According to HSE06, ilmenite-type CaSnO3 (remark: without LO-TO splitting) has a top zone-centre optical mode of 633 cm⁻¹.